DFT results

[PBEsol] tetragonal BaTiO3: energy difference ΔE with respect to the Amm2 phase = 0.81 meV per atom